{"formula": "TlTaS4", "sg": "C2/c", "xc": "r2SCAN+SOC", "valence spin splitting [meV]": 0.00, "valence spin splitting coefficient α [eV Å]": 0.00, "conduction spin splitting [meV]": 0.00, "conduction spin splitting coefficient α [eV Å]": 0.00}
{"formula": "Sr3MoN4", "sg": "Pbca", "xc": "r2SCAN+SOC", "valence spin splitting [meV]": 0.00, "valence spin splitting coefficient α [eV Å]": 0.00, "conduction spin splitting [meV]": 0.00, "conduction spin splitting coefficient α [eV Å]": 0.00}
{"formula": "sodium antimonide (NaSb2)", "sg": "C2/m, monoclinic", "xc": "r2SCAN+SOC", "valence spin splitting [meV]": 0.00, "valence spin splitting coefficient α [eV Å]": 0.00, "conduction spin splitting [meV]": 0.00, "conduction spin splitting coefficient α [eV Å]": 0.00}
{"formula": "cesium barium protactinium oxide (Cs2BaPa2O7)", "sg": "I4/mmm, tetragonal", "xc": "r2SCAN+SOC", "valence spin splitting [meV]": 0.00, "valence spin splitting coefficient α [eV Å]": 0.00, "conduction spin splitting [meV]": 0.00, "conduction spin splitting coefficient α [eV Å]": 0.00}
{"formula": "Ca(SCN)2·2H2O", "sg": "Pnma, orthorhombic", "xc": "r2SCAN+SOC", "valence spin splitting [meV]": 0.00, "valence spin splitting coefficient α [eV Å]": 0.00, "conduction spin splitting [meV]": 0.00, "conduction spin splitting coefficient α [eV Å]": 0.00}
{"formula": "CsBiMgBr6", "sg": "P312", "xc": "r2SCAN+SOC", "valence spin splitting [meV]": 120, "conduction spin splitting [meV]": 270}
{"formula": "JDF-L1 (Na2TiSi4O11·2H2O)", "xc": "r2SCAN+SOC", "valence spin splitting [meV]": 1, "conduction spin splitting [meV]": 0.00}
{"formula": "thorium tantalum oxide (ThTa4O12)", "sg": "I4/mmm, tetragonal", "xc": "r2SCAN+SOC", "valence spin splitting [meV]": 0.00, "valence spin splitting coefficient α [eV Å]": 0.00, "conduction spin splitting [meV]": 0.00, "conduction spin splitting coefficient α [eV Å]": 0.00}
{"formula": "GeS", "sg": "P3m1", "xc": "r2SCAN+SOC", "valence spin splitting [meV]": 11, "valence spin splitting coefficient α [eV Å]": 0.08, "conduction spin splitting [meV]": 53}
{"formula": "YPSe2S2", "sg": "P-1, triclinic", "xc": "r2SCAN+SOC", "valence spin splitting [meV]": 0.00, "valence spin splitting coefficient α [eV Å]": 0.00, "conduction spin splitting [meV]": 0.00, "conduction spin splitting coefficient α [eV Å]": 0.00}
{"formula": "BiMgS2Br", "sg": "C2/m", "xc": "r2SCAN+SOC", "valence spin splitting [meV]": 0.00, "valence spin splitting coefficient α [eV Å]": 0.00, "conduction spin splitting [meV]": 0.00, "conduction spin splitting coefficient α [eV Å]": 0.00}
{"formula": "barium palladium oxide (BaPdO3)", "sg": "P63cm, hexagonal", "xc": "r2SCAN+SOC", "valence spin splitting [meV]": 0.00, "conduction spin splitting [meV]": 0.00}